{"formula": "oxygen-vacancy–sulfur complex near the interface of an amorphous Al2O3 film on amorphous InGaZn4O7", "case": "0.2 Å into the amorphous Al2O3 from interface 1", "xc": "HISS", "remark": "one site in one model; the same calculation in HSE06 missed its lab check", "+2/0 trap level above the valence band edge of amorphous InGaZn4O7 [eV]": 1.89}